Computed values

crystal & symmetry & functional & shifted branch point energy EBP measured from the valence band edge [eV] \\
\hline
As2 Ca2 Cd1 & Cm & derived from HSE06 and from an estimate of the branch point (r2SCAN) & 0.478 \\
Cd3 S1 Te2 & P3m1 & derived from HSE06 and from an estimate of the branch point (r2SCAN) & 0.938 \\
strontium trisulfide (SrS3) & Aea2 & derived from HSE06 and from an estimate of the branch point (r2SCAN) & 0.325 \\
SrZnO2 & Pnma & derived from HSE06 and from an estimate of the branch point (r2SCAN) & 2.961 \\
TlIn3Se4 & I422 & derived from HSE06 and from an estimate of the branch point (r2SCAN) & 0.286 \\
thortveitite-type Ca2As2O7 & C2/m & derived from HSE06 and from an estimate of the branch point (r2SCAN) & 3.817 \\
CdIn2GeN4 & Pmn21 & derived from HSE06 and from an estimate of the branch point (r2SCAN) & 1.935 \\
wurtzite ZnO & P63mc & derived from HSE06 and from an estimate of the branch point (r2SCAN) & 3.039 \\
InO & I4/mmm & derived from HSE06 and from an estimate of the branch point (r2SCAN) & 1.232 \\
Cl1 N1 Zn2 & Pna21 & derived from HSE06 and from an estimate of the branch point (r2SCAN) & 2.551 \\